* amorphous Al2O3 with 7.2 OH per nm², C atom (bonded to N and 3 C; C-N 1.46 Å, C-C 1.53 to 1.54 Å) of intact adsorbed Mo(NtBu)2(NMe2)2, coverage 0.45 per nm²: HSE06 ΔSCF on r2SCAN+rVV10 geometries (remark: its lab check passed, but had no case like this; one small patch, and a learned potential made the glass; the surface is metastable, as it has a lower form; at best metastable, as a reacted form is lower; a bond of the surface opens) C 1s binding energy (referenced to the vacuum level of the adsorbate-free surface, calibrated to one measured line) 291.45 eV
* second transition state in the aqueous cleavage of the Si-O bond of Si(CH2CH2CF3)(CH3)2-OSiH3 (a cluster model of a silylated oxide or low-k film) by F⁻, 3 further explicit waters, etchant at 1 mol/L, associative path; at this point: Si-O breaks: B3LYP-D4/C-PCM Si-O bond distance (bond to the leaving group) 2.308 Å, magnitude of the unstable-mode frequency 97 1/cm